Simulation summary

Within DFT (r2SCAN), rhombohedral EuNpP$_{2}$ [R-3m, no. 166] is found to have an optical absorption per unit volume of a small spherical particle in water between 400 and 700 nm of 13 μm²/μm³ and an optical absorption per unit volume of a small spherical particle in water between 700 and 1350 nm of 5.4 μm²/μm³.

Within r²SCAN+rVV10, C6H14CuN4O12 [P-1] is found to have a single-crystal elastic constant C44 of 12.8 GPa, a single-crystal elastic constant C55 of 17.9 GPa, a single-crystal elastic constant C66 of 18.6 GPa, a single-crystal elastic constant C14 of 0.6 GPa, a single-crystal elastic constant C15 of -7.1 GPa and a single-crystal elastic constant C16 of -23.5 GPa.

orthorhombic Cd(VO)$_{2}$(PO$_{4}$)$_{2}$ [Fdd2, no. 43] was studied in r²SCAN+U, where its net magnetization equals 0.14 T.

orthorhombic C$_{4}$H$_{8}$N$_{2}$O$_{5}$ [Pnma, no. 62] was studied in hybrid DFT (HSE06), where its computed VBM–CBM gap equals 5.61 eV.

Within DFT (r2SCAN), Pt4Cu3Ga [I4/mmm] is found to have a shortest Pt–Cu bond length of 2.63 Å and a shortest Pt–Ga bond length of 2.63 Å.

Within DFT (r2SCAN), PrNi2Ge2 [I4/mmm] is found to have an average QTAIM atomic volume of Pr of 19.6 Å^3, an average QTAIM atomic volume of Ni of 14.0 Å^3 and an average QTAIM atomic volume of Ge of 18.4 Å^3.

Within DFT (r2SCAN), hexagonal TaRu$_{3}$ [P-6m2, no. 187] is found to have an unscreened plasma energy of the conduction electrons of 6.19 eV, a minimum unscreened ħω_p over polarizations of 4.20 eV, an energy of the lowest plasmon mode of 11.13 eV, a localised surface plasmon Q factor (−ε$_{1}$/ε$_{2}$) for 633 nm light of 0.04, a total solar absorptance of an opaque surface of 29 % and a daylight transmittance of a 10 nm film of 6 %.

orthorhombic Nb$_{6}$W$_{5}$Al [Immm, no. 71] was studied in DFT (r2SCAN), where its ⟨q$_{Bader}$⟩(Nb) equals 0.64 e, its ⟨q$_{Bader}$⟩(W) equals -0.80 e and its ⟨q$_{Bader}$⟩(Al) equals 0.16 e.

orthorhombic Ti$_{6}$Mo$_{5}$Ni [Cmmm, no. 65] was studied in DFT (r2SCAN), where its Drude plasma energy ħΩ_p equals 4.88 eV, its Fermi velocity v$_{F}$ (rms) equals 3.70 ×10⁵ m/s, its ρλ equals 8.41 ×10⁻¹⁶ Ω m², its smallest intraband plasma frequency equals 3.80 eV, its maximum plasma energy ħω_p equals 6.01 eV and its product of bulk resistivity and mean free path (ρ$_{0λ}$) along the optimal axis equals 6.06 ×10⁻¹⁶ Ω m².

Within r²SCAN+rVV10, cubic Ca$_{12}$Bi$_{4}$N$_{3}$S [Im-3m, no. 229] is found to have an abs(C$_{Q}$) for N of 0.958 MHz, a max. NQR freq. (N) of 0.719 MHz and an electric field gradient V$_{zz}$ at S of 0.00 ×10²¹ V/m².

orthorhombic BaMgZn$_{2}$ [Pnma, no. 62] was studied in DFT (r2SCAN), where its ΔH$_{f}$ equals -0.16 eV/atom.

cubic HfRu$_{3}$B [Pm-3m, no. 221] was studied in DFT (r2SCAN), where its imaginary part of the interband dielectric function at 3 eV equals 32 and its imaginary part of the interband dielectric function at 5 eV equals 13.